DFT results

Nb4Mo3Ru(011) slab [Pmmm, #47], outermost layer NbRu, subsurface NbMo and, on the other side, outermost layer NbMo, subsurface NbMo and NbMo | DFT (r2SCAN) | surface energy averaged over both terminations 3.07 J/m² | tensile surface stress averaged over both faces and all in-plane directions 2.3 N/m
In6IrO12 [R-3, #148] | DFT (r2SCAN) | d_NN(Ir–O) 1.93 Å | d_NN(In–O) 2.07 Å
Cu6Zn3Sn3Se4S8 [Cm], (20-1) surface, ending in Cu2SeS (out of Cu6Se4S2) over Zn3Sn3S6, from the bulk band edges | DFT (r2SCAN) | E_vac − E_CBM 5.10 eV
wurtzite GaN [P63mc], Al on Ga's site next to a vacancy of N | hybrid DFT (HSE06) | E_bind for (Al_Ga-V_N)^+3 formed from Al_Ga^0 + V_N^+3 (positive means attraction) -0.15 eV | E_bind for (Al_Ga-V_N)^+1 formed from Al_Ga^0 + V_N^+1 (positive means attraction) -0.34 eV | E_bind for (Al_Ga-V_N)^0 formed from Al_Ga^0 + V_N^0 (positive means attraction) -0.43 eV
3R-tungsten disulfide, neutral V_W, W-rich | r2SCAN+rVV10 | ΔE_f without atomic relaxation 7.09 eV | ΔM_tot 0.0 μ_B
TeSe [P1, #1], F_Se, site 1a at 0.5 0.23 0.68, in the growth that favours it most | r2SCAN+rVV10 with HSE06 band edges | defect formation energy of the +1 charge state for E_F at the valence band edge 0.70 eV | defect formation energy of the 0 charge state for E_F at the valence band edge 1.14 eV | defect formation energy of the -1 charge state for E_F at the valence band edge 1.68 eV
kesterite Ag2ZnGeSe4, self-localized hole | DFT (r2SCAN) (remark: no self-trapped carrier was found) | polaron stabilization energy 0.00 eV
BeSnAsP [I212121, #24], Sb_Sn | r2SCAN with HSE06 band edges (remark: further charges may be stable) | number of unpaired electrons (q = +1) 0.00 | number of unpaired electrons (q = 0) 1
NaRhZrO4 [Imma, #74], V_O, site 8h at 0 0.05 0.25, in the growth that favours it most | r2SCAN with HSE06 band edges (remark: further charges may be stable) | energy of defect formation with the Fermi level at the gap centre 2.02 eV
celestine (strontium sulfate) [Pnma, #62] | DFT (r2SCAN) | formation energy per atom -2.42 eV per atom [expt.: formation enthalpy -345.3 kcal/mol (celestite, 298 K)]
magnesium orthosilicate (Mg2SiO4) [Fd-3m, #227], Cl_O | hybrid DFT (HSE06) (remark: further charges may be stable) | (+1/-1) level relative to the valence band maximum 5.57 eV | (+1/-1) level's depth below the conduction band minimum 1.42 eV
Y2AuIn(100) slab [P4/mmm, #123], outermost layer half a plane of Y, subsurface AuIn | DFT (r2SCAN) | isotropic surface stress f (tensile positive) 0.4 N/m